Simulation summary

Within r2SCAN+rVV10, a C atom (in a molecule with no bond to the surface; bonded to 3 H and C; one of 3 alike) of intact adsorbed (2,4-dimethylpentadienyl)(ethylcyclopentadienyl)ruthenium on low-cristobalite SiO2 (101) facet terminated by single silanols at 4.9/nm² (θ = 0.61 nm⁻²) is found to have a r(C-H) of 1.09 angstrom, a r(C-C) of 1.50 angstrom and a vertical position with respect to the top non-H surface atom prior to adsorption of 2.5 angstrom.